Computed values

1. intermetallic Ta$_3$W$_{13}$SnBi (#107): r2SCAN meta-GGA magnetization M 0.0 μB per atom
2. AgZr6C3S6 (P-31m): r2SCAN meta-GGA magnetization M 0.0 μB per atom